Computed values

| Compound | System | Method | Remark | Result |
|---|---|---|---|---|
| amorphous GaZnO_x (Ga/Zn = 1/5) | Ga atom (neighbours O at 1.77, 1.78 and 1.79 Å; nearest metal Zn at 3.07 Å; 2.04 Å from the defect) at an O vacancy (charge +2; the missing O was bonded to 1 Ga and 2 Zn; nearest metals Zn at 2.0 Å, Ga at 2.0 Å, Zn at 2.5 Å, Zn at 3.2 Å and Ga at 3.2 Å) | HSE06 on r2SCAN geometries | such values missed their lab check; a learned potential made the glass | quadrupole coupling C_Q of ⁷¹Ga 65.2 MHz; field-gradient asymmetry η 0.05 |
| gaseous CH2NHMe | name: methylaminomethyl radical | ωB97M-V//ωB97X-D3(BJ) | not checked against measurements; more diffuse functions might bind the anion more; the ion is at best metastable | anion vertical detachment energy 0.09 eV |
| adsorption structure of H₂S on bare, non-hydroxylated α-Al₂O₃(11̄02) | not dissociated, surface concentration 0.82E14 cm-2 | ωB97M-V//r2SCAN+rVV10 | not checked against measurements; at best metastable, as a reacted form is lower in r2SCAN+rVV10 | adsorption energy (negative if bound) -0.81 eV |
| rearranged form of amorphous SiO2 with F | one impact of a neutral 15 eV Ar atom, incident along the normal, aimed at a point 0.1 Å from the middle of the widest gap between the top atoms, on a line that passes 1.84 Å from F 0.5 Å below the top and 1.56 Å from O 1.2 Å below the top, slab at 0 K | r2SCAN molecular dynamics | one trajectory, not a mean; a learned potential made the glass | greatest depth of the Ar (below the host's highest atom, negative above it) 2.46 Å; closest approach of the projectile to any F atom 2.12 Å; closest approach of the projectile to any O atom 1.92 Å; closest approach of the projectile to any Si atom 2.27 Å |
| amorphous InGaO_x (In/Ga = 2/1) | In atom (bonded to 5 O; 3.72 Å from the defect) at interstitial H (charge +1; as a hydroxyl; nearest metals Ga at 2.5 Å, Ga at 2.6 Å, In at 2.7 Å, In at 2.8 Å and In at 2.9 Å) | r²SCAN | such values missed their lab check, which had only other elements; a learned potential made the glass; the sign means little, as η is near 1 | quadrupole coupling C_Q of ¹¹⁵In -196 MHz; field-gradient asymmetry η 0.90 |
| t-ZrO₂ (space group P42/nmc) co-doped with 12.5% Y and 6.25% Ce on cation sites plus 3.12% compensating V_O per O site | zero stress, one Zr₂₆Y₄Ce₂O₆₂ special quasirandom structure (SQS) | LDA | not checked against measurements | shortest edge of the pseudocubic cell 5.085 Å; middle edge of the pseudocubic cell 5.100 Å; longest edge of the pseudocubic cell 5.106 Å |
| gaseous GaMe2(CH2tBu) | name: dimethyl(neopentyl)gallium | ωB97X-D3(BJ) | - | Ga-C distance (center to ligand) 1.977 Å; smallest C-Ga-C angle 117 degrees; largest C-Ga-C angle 126 degrees |
| a-Si₃N₄ with 4.3 NH₂/nm² and 4.3 NH/nm² | surface Si atom (bonded to 3 N, and to N of the adsorbate; 1.4 Å below the adsorbate-free surface's top heavy atom) beside intact adsorbed Sn(NMe2)4, adsorption density 0.86 nm⁻² | r2SCAN+rVV10 | one small patch, and a learned potential made the glass; the surface is metastable, as it has a lower form; partly dissociated, with a bond stretched by over 18%; a bond of the surface opens | shortest bond length Si-N 1.70 Å; longest bond length Si-N 1.78 Å; bond length Si-N (to the adsorbate) 1.83 Å |
| unsupported (001) nanosheet comprising 6 cationic layers of orthorhombic Pca21-Hf₀.₅Zr₀.₅O₂ | polar axis c, Hf and Zr in alternate planes, 1×2 cell, with 2 × (OH⁻ added on the positive face and H⁺ added on the negative face), doped with 2 Gd for Hf and 1 O vacancy per 53 Å² cell, dopants in the outermost cation layer at the polarization's negative face | one-shot HSE06 on r2SCAN+rVV10 orbitals and geometries | the same calculation in r2SCAN+rVV10 missed its lab check; the doped film is only metastable with the dopants in the middle | segregation energy from the film's middle (negative if favorable) -0.466 eV per Gd |
| the gas-phase ion-pair formation e⁻ + TaMeCl → TaMe⁺ + Cl⁻ + e⁻ | - | r2SCAN-D4//ωB97X-D3(BJ) | not checked against measurements; a ground state's spin is unsure | thermochemical threshold energy at 0 K 8.15 eV |
| gaseous Mo(PF3) | name: (trifluorophosphine)molybdenum | PBE0-D3(BJ)//ωB97X-D3(BJ) | not checked against measurements; a ground state's spin is unsure | vertical ionization energy 6.84 eV; adiabatic ionization energy 6.21 eV; vertical electron affinity 0.78 eV; adiabatic electron affinity 0.86 eV; anion vertical detachment energy 0.95 eV |
| amorphous InGaO_x (In/Ga = 1/5) | O atom (neighbours Ga at 1.77 Å (which has 3 O), Ga at 1.79 Å (4 O); 3.15 Å from the defect) at an O vacancy (charge +1; the missing O was bonded to 1 In and 2 Ga; nearest metals Ga at 1.5 Å, Ga at 2.0 Å, In at 2.5 Å, Ga at 3.3 Å and Ga at 3.6 Å) | LAK on r2SCAN geometries | a learned potential made the glass; this form is never the stable one in HSE06 | net s spin on the atom (in its PAW sphere) 0.003 electrons; net p spin on the atom (in its PAW sphere) 0.058 electrons |
| Nb_Mo in free-standing monolayer 2H-MoS₂ under 2% biaxial tensile strain | - | r2SCAN+rVV10 | such values missed their lab check | transition level above valence band (+1/0) -0.28 eV; transition level below conduction band (+1/0) 1.57 eV; transition level relative to the vacuum level (+1/0) -6.29 eV; transition level above valence band (0/-1) 0.48 eV; transition level below conduction band (0/-1) 0.81 eV; transition level relative to the vacuum level (0/-1) -5.53 eV |
| single Pt atom on free-standing monolayer 1H-MoS₂ with one S of the top layer substituted by O | - | RPBE on r2SCAN+rVV10 geometries | not checked against measurements | barrier to pass through the sheet from where it lands (from above) 5.17 eV; barrier to pass through the sheet from where it lands (from below) 5.39 eV |
| a shorted capacitor of wurtzite GaN (0001) between N-ended NbN(111) electrodes | 8 cation planes thick, rock-salt NbN strained to fit the film, abrupt single-domain model | PBEsol on r2SCAN+rVV10 geometries | not checked against measurements | out-of-plane electric field in the film (negative if it opposes the polarization) -1.9 MV/cm |
| O at an interstitial site in amorphous InGaZnO₄ formed by cooling at 3 K/ps | site hosting a peroxide anion at net defect charge 0, cation–O distances 1.92 Å (Ga) and 2.22 Å (In) for one atom, 1.94 Å (Ga) and 2.14 Å (In) for the other | r²SCAN | a learned potential made the glass; not checked against measurements, and a related check on crystals missed; one site in one model | transition level above valence band (0/-2) 0.96 eV |